Calculated properties

| Formula | System | Functional | Remark | Energy relative to the polar form [meV per 5-atom cell] |
|---|---|---|---|---|
| monolayer α-In$_2$Se$_3$-type In$_2$S$_2$Se whose planes run S, In, Se, In, S from the bottom | in a form that is polar, but stacked as AbBaC, on its own relaxed lattice | PBEsol | not checked against measurements | 4.48 |